r2SCAN+D3(BJ) run on C6Al2Cl10N2Te4 (P-1) finished: calculated bandgap = 0.5 eV
WC run on hexagonal Pd2Ge (P-62m) finished: calculated bandgap = 0.0 eV